## As4Fe in C2/m, (001) surface plane, 18.6-Å-thick slab
optPBE-vdW results
work function: 4.97 eV

## Ga7Pt2Sc in I4/mmm, neutral Sc-on-Ga antisite (10-fold site), 30-atom simulation cell, with respect to the elemental phases
PBEsol results
formation energy: -1.08 eV

## Al5Ga3P4As4 in Cm
r²SCAN results
volume: 22.1 Å³/atom

## Ag4Cu, slab model of the (001) surface, film thickness ca. 11 Å, Miller indices {103} referred to the underlying tetragonal lattice
PBEsol results
density of states within about 0.2 eV of the Fermi level: 0.301 states/eV per atom

## Cd2SSe5Zn4 in Cm
Stillinger-Weber (force field) results
shear modulus (Hill average): 32.05 GPa
Young's modulus (Hill average): 82.55 GPa
highest zone-centre vibration of the computed cell: 417.5 cm⁻¹
Poisson's ratio (Hill average): 0.288
longitudinal speed of sound in a polycrystal: 4.507 km/s
transverse speed of sound in a polycrystal: 2.461 km/s

## Ba2Sr2Cu in P4/mmm
PET-OMAD-S (machine-learned potential) results
shear modulus (Hill average): 10.53 GPa
Young's modulus (Hill average): 25.33 GPa
elastic constant C11: 27.73 GPa
elastic constant C12: 7.60 GPa
elastic constant C13: 7.24 GPa
elastic constant C33: 28.10 GPa

## CuPt2Ti in P4/mmm, substitutional Mn on the Cu site, on 1 of 8 sublattice sites
r²SCAN results
density of states within about 0.4 eV of the Fermi level: 0.459 states/eV per atom
spin polarisation near the Fermi level: -8.48 %
net spin moment of the cell: 4.528 μB
largest spin moment on one atom: 4.177 μB

## Ag2Al2SSe3 in C2
PBEsol results
mean electron effective mass: 0.15 m_e